Calculated properties

compound  symmetry  system  functional  remark  shortest K–Te bond length, q = -1 [Å]
ordered Mg0.75Cd0.25Te  P-43m  point defect K_{i}, ordered alloy  DD-RSH-CAM  the guest may have taken a host atom's site; this charge state isn't settled  3.16